With HSE06-D3//r2SCAN+rVV10, we obtain for N/β-Si3N4(0001) (6.0 NH2 nm⁻², 6.0 NH nm⁻²) (coverage of 0.67 nm⁻²) (remark: not checked against measurements; at best metastable, as a reacted form is lower in r2SCAN+rVV10; a bond of the surface opens) an adsorption energy (negative if bound) of -1.40 eV and an adsorption energy (against half a free N2 molecule) of 3.50 eV.

Calculations on C2H6 adsorbed on TiN(111) with O occupying all sites of the next N layer (non-dissociative adsorption, θ = 1.08 nm⁻²) with vdW-DF2 (remark: not checked against measurements; an idealized termination) yield an adsorption energy (negative if bound) of -0.21 eV.

With HSE06-D3//r2SCAN+rVV10, we obtain for HCl adsorbed on α-cristobalite SiO2(101) with 4.9 OCH3 per nm² (coverage 0.61 per nm², intact) (remark: not checked against measurements) an adsorption energy (negative if bound) of -0.36 eV.

With r2SCAN+rVV10, we obtain for CF3 on Si0.5Ge0.5(100)-(2×1):H, one H on every dimer atom (non-dissociative adsorption, θ = 0.82 nm⁻²) (remark: not checked against measurements; one random arrangement of the alloy; at best metastable, as a reacted form is lower in r2SCAN+rVV10; a bond of the surface opens) an adsorption energy (negative if bound) of -1.00 eV.

Calculations on H2O adsorbed on hydroxylated MgO(111), with 13.1 bridging OH per nm² (non-dissociative adsorption, θ = 1.09 nm⁻²) with rev-vdW-DF2//r2SCAN+rVV10 (remark: not checked against measurements) yield an adsorption energy (negative if bound) of -0.47 eV.

With ωB97M-V//r2SCAN+rVV10, we obtain for phenol adsorbed on bare anatase TiO2(101) (non-dissociative adsorption, θ = 0.86 nm⁻²) an adsorption energy (negative if bound) of -1.23 eV.

Calculations on adsorbed CO on Si-terminated NbSi2(10-12) with optB88-vdW//rev-vdW-DF2 (remark: the same calculation in rev-vdW-DF2 missed its lab check) yield an adsorption energy (negative if bound) of -1.37 eV and a formation energy (against CH4(g), H2O(g) and H2(g)) of 1.26 eV.

Calculations on CH2CHCHCH2 adspecies on the Si termination of tetragonal MoSi2(112) with rev-vdW-DF2 (remark: this method missed its lab check) yield an adsorption energy (negative if bound) of -2.27 eV and a formation energy (against CH4(g) and H2(g)) of 2.50 eV.

Calculations on (CH3)3CNH2 adsorbed on Mo(110) precovered with 3.6 PF3 per nm² (1.12 nm² cell) with rev-vdW-DF2 (remark: this method missed its lab check on clean surfaces) yield an adsorption energy (negative if bound) of -1.72 eV and a change in adsorption energy from the clean surface (positive if weaker) of -0.38 eV.

Calculations on EtCOOH adsorbed on bare Si(100), with buckled dimers (p(2×2)) (coverage 0.85 per nm², intact) with HSE06-D3//r2SCAN+rVV10 (remark: the same calculation in r2SCAN+rVV10 missed its lab check) yield an adsorption energy (negative if bound) of -1.59 eV.

With r2SCAN+rVV10//rev-vdW-DF2, we obtain for c-C(CH3)CH2CH2CH2CH/Ir(211) (remark: the same calculation in rev-vdW-DF2 missed its lab check) an adsorption energy (negative if bound) of -2.64 eV and a formation energy (against CH4(g) and H2(g)) of 3.30 eV.

With r2SCAN+rVV10, we obtain for ZrCl4 on an initially clean (110) surface of In0.5Ga0.5As (non-dissociative adsorption, θ = 0.69 nm⁻²) (remark: this method missed its lab check; the alloy is an ordered stand-in) an adsorption energy (negative if bound) of -1.32 eV.